First-principles data

* aqueous cleavage of the Ge-Si bond of GeH-Si at a corner of a ten-atom cage cut from silicon and capped with H, as on a (111) face, with Si elsewhere (a cluster model of SiGe) by HF, reactants plus 3 explicit H2O, etchant conc. 1 M, direct non-adduct route: ωB97M-V/SMD//B3LYP-D4 (remark: this method missed its lab check) ΔG(separated reactants → reactant complex) at 25 °C 28.5 kJ/mol, free-energy barrier from the separated reactants for Ge–F bond formation and Ge–Si bond cleavage with hydrogen transfer at 25 °C 184.1 kJ/mol, product-complex free energy at 25 °C, referenced to the free reactants 37.8 kJ/mol
* In-N bond breaking by OH⁻(aq) in InN modeled as an In(OH)2(H2O)-NH2 cluster, 3 additional explicit water molecules, 1 M etchant, hydrolysis: LC-ωPBE-D3(BJ)/SMD//B3LYP-D4 (remark: this method missed its lab check; includes the metal's uptake of water; the metal may hold too few waters) ΔG(separated reactants → reactant complex) at 25 °C -14.3 kJ/mol, relative Gibbs free energy of the In–N cleavage TS at 25 °C (separated reactants = 0) 13.5 kJ/mol, product-complex free energy at 25 °C, referenced to the free reactants 9.7 kJ/mol
* reaction in water in which HO2⁻ retains its O–O bond while cleaving the W–O bond of a WO2(OH)-OWO2OH cluster used to model WO3, 3 additional explicit waters, etchant concentration 1 mol/L, via initial coordination of the entering group to the metal: LC-ωPBE-D3(BJ)/SMD//B3LYP-D4 (remark: this method missed its lab check; includes the metal's uptake of water; the metal may hold too few waters; forms with a further bridge, which can be much lower, were left out) ΔG(separated reactants → reactant complex) at 25 °C -87.9 kJ/mol, ΔG for forming the first intermediate, with the bond unbroken and a new non-water ligand on the metal, from the separate reactants at 25 °C -84.6 kJ/mol, relative free energy of the bond-intact second intermediate bearing a new non-aqua ligand on the metal (25 °C, sum of isolated reactants set to zero) -81.4 kJ/mol, product-complex free energy at 25 °C, referenced to the free reactants -57.7 kJ/mol
* reaction of H3O⁺(aq) with the SiO2 model cluster SiF3-OSi(OH)2F that hydrolyzes the Si–O bond, explicit solvation by 3 further H2O, 1 mol dm⁻³ etchant, by an associative mechanism: r²SCAN-D4/SMD//B3LYP-D4 (remark: this method missed its lab check; probably too high, as the hydronium must stay beside the bond) ΔG(separated reactants → reactant complex) at 25 °C 26.7 kJ/mol, Gibbs free energy of the first transition state (Si-O bond formation and H transfer) relative to the separated reactants at 25 °C 48.8 kJ/mol, ΔG(INT1, adduct) at 25 °C relative to separated reactants 36.6 kJ/mol, Gibbs energy ΔG at 25 °C of transition state 2 (2 hydrogen transfers) referenced to infinitely separated reactants 47.0 kJ/mol, free energy of intermediate 2 (an adduct) with respect to the isolated reactants at 25 °C 47.2 kJ/mol, Gibbs energy ΔG at 25 °C of the third intermediate (an adduct) referenced to infinitely separated reactants 59.7 kJ/mol
* splitting of the silicon–nitrogen bond of SiF2-NH in the SiF2NH(SiH2NH)2 ring, a molecular model of silicon nitride, on reaction with OH⁻ in water, explicit solvation by 3 further H2O, 1 mol dm⁻³ etchant, by an associative mechanism: ωB97M-V/C-PCM//B3LYP-D4 (remark: this method missed its lab check) ΔG(separated reactants → reactant complex) at 25 °C 24.8 kJ/mol, Gibbs free energy change at 25 °C from the separated reactants to transition state 1 (Si-O bond-forming step) 50.6 kJ/mol, ΔG(INT1, adduct) at 25 °C relative to separated reactants -31.0 kJ/mol, relative free energy of the second transition structure (H transfer) at 25 °C, with the sum of the isolated reactants set to zero 8.9 kJ/mol, free energy of intermediate 2 (an adduct) with respect to the isolated reactants at 25 °C 3.5 kJ/mol, product-complex free energy at 25 °C, referenced to the free reactants -85.6 kJ/mol
* aqueous oxidation of the Si-H bond of Si(OSiH3)3-H (a cluster model of silicon's native oxide) by H2O2 with NH3, 3 additional explicit water molecules, 1 M preassociated etchant, stepwise oxidation: ωB97M-V/C-PCM//B3LYP-D4 (remark: this method missed its lab check) ΔG(separated reactants → reactant complex) at 25 °C 43.3 kJ/mol, Gibbs free energy change at 25 °C from the separated reactants to transition state 1 (Si-O bond-forming step) 73.0 kJ/mol, ΔG(separated reactants → intermediate adduct) at 25 °C 37.7 kJ/mol, Gibbs free energy of TS2 (H–O bond formation, Si–H and O–O bond cleavage) relative to the separated reactants at 25 °C 92.7 kJ/mol, product-complex free energy at 25 °C, referenced to the free reactants -428.7 kJ/mol
* reaction of HF2⁻(aq) with the low-k SiOCH model cluster Si(OSiH3)3-CH3 that cleaves the Si–C bond, explicit solvation by 3 further H2O, 1 mol dm⁻³ etchant, by an associative mechanism: r²SCAN-D4/SMD//B3LYP-D4 (remark: this method missed its lab check) ΔG(separated reactants → reactant complex) at 25 °C 29.9 kJ/mol, Gibbs free energy change at 25 °C from the separated reactants to transition state 1 (Si-F bond-forming step) 57.1 kJ/mol, ΔG(separated reactants → intermediate adduct) at 25 °C 49.4 kJ/mol, ΔG_TS2 relative to the free reactants (Si-C breaking with H transfer, T = 25 °C) 146.6 kJ/mol, product-complex free energy at 25 °C, referenced to the free reactants -89.9 kJ/mol
* the aqueous cleavage of the Hf-O bond of Hf(OH)3-OHf(OH)3 (a cluster model of HfO2) by OH⁻, no further explicit waters, etchant at 1 mol/L, hydrolysis: ωB97M-V/C-PCM//B3LYP-D4 (remark: this method missed its lab check; includes the metal's uptake of water; the metal may hold too few waters; with so few waters the separated reactants lie too high, so the etchant seems too reactive; forms with a further bridge, which can be much lower, were left out) ΔG(separated reactants → reactant complex) at 25 °C -151.9 kJ/mol, relative Gibbs free energy of the Hf–O cleavage TS at 25 °C (separated reactants = 0) -39.6 kJ/mol, product-complex free energy at 25 °C, referenced to the free reactants -30.2 kJ/mol
* the aqueous cleavage of the Si-Cl bond of SiCl3-Cl by F⁻, 3 further explicit waters, etchant at 1 mol/L, associative path: r²SCAN-D4/SMD//B3LYP-D4 (remark: this method missed its lab check) ΔG(separated reactants → reactant complex) at 25 °C 38.2 kJ/mol, ΔG(separated reactants → intermediate adduct) at 25 °C -32.0 kJ/mol, Gibbs free energy change ΔG on going from the separated reactants to the second TS (Si–Cl scission) at 25 °C -19.4 kJ/mol, product-complex free energy at 25 °C, referenced to the free reactants -75.4 kJ/mol
* the aqueous cleavage of the Ti-O bond of Ti(OH)3-OSi(OH)3 (a cluster model of a silicate of Ti) by HF, 3 further explicit waters, etchant at 1 mol/L, a path on which the metal first binds the new group: ωB97M-V/C-PCM//B3LYP-D4 (remark: this method missed its lab check; includes the metal's uptake of water; the metal may hold too few waters; forms with a further bridge, which can be much lower, were left out) ΔG(separated reactants → reactant complex) at 25 °C 20.9 kJ/mol, Gibbs free energy of the first transition state (Ti-F bond formation and H transfer) relative to the separated reactants at 25 °C 14.0 kJ/mol, ΔG for forming the first intermediate, with the bond unbroken and a new non-water ligand on the metal, from the separate reactants at 25 °C -35.1 kJ/mol, relative free energy of the second transition structure (H transfer) at 25 °C, with the sum of the isolated reactants set to zero 6.5 kJ/mol, relative free energy of the bond-intact second intermediate bearing a new non-aqua ligand on the metal (25 °C, sum of isolated reactants set to zero) 0.8 kJ/mol, Gibbs energy ΔG of the Ti–O bond-breaking transition state TS3 at 25 °C referenced to infinitely separated reactants 2.4 kJ/mol
* aqueous cleavage of the Sn-O bond of Sn(OH)3-OSn(OH)2CH3 (a cluster model of a tin-oxo resist) by OH⁻, 3 additional explicit water molecules, 1 M etchant, hydrolysis: PBE0-D3(BJ)/SMD//B3LYP-D4 (remark: this method missed its lab check; includes the metal's uptake of water; the metal may hold too few waters; forms with a further bridge, which can be much lower, were left out) ΔG(separated reactants → reactant complex) at 25 °C -66.2 kJ/mol, relative Gibbs free energy of the Sn–O cleavage TS at 25 °C (separated reactants = 0) -43.8 kJ/mol, product-complex free energy at 25 °C, referenced to the free reactants -57.4 kJ/mol
* the aqueous cleavage of the Si-Cl bond of SiH(SiH3)2-Cl (a cluster model of silicon after a halogen's etch) by OH⁻, 3 further explicit waters, etchant at 1 mol/L, direct path with no adduct: DLPNO-CCSD(T)/CBS//B3LYP-D4 plus ωB97M-V/SMD solvation (remark: this method missed its lab check) ΔG(separated reactants → reactant complex) at 25 °C 43.8 kJ/mol, product-complex free energy at 25 °C, referenced to the free reactants -79.6 kJ/mol